Computed values

CuSnB2O6 (P-1); r2SCAN meta-GGA; electron effective mass: 20.00 mₑ
AuYSrTe3 (Pnma); r²SCAN+rVV10; electron effective mass: 0.62 mₑ